Y2C electride [R-3m, #166], biaxial ε∥ = +0.8%, (0001) plane by DFT-LDA (remark: without LO-TO splitting) => top optical phonon 394 cm⁻¹
L10 RhV by r2SCAN+rVV10 => density of states within about 0.2 eV of the Fermi level 1.027 states/eV per atom, mean Fermi velocity 4.585 10⁵ m/s
GaIn4P4As [I-4m2, #119], pressure: 2 GPa by HSE => lowest optical phonon at the zone centre (negative if imaginary) 49.50 cm⁻¹
TlNa2KBrCl3 [Pm, #6], biaxial ε∥ = +1.5%, (001) plane by r²SCAN (remark: without LO-TO splitting) => top optical phonon 169 cm⁻¹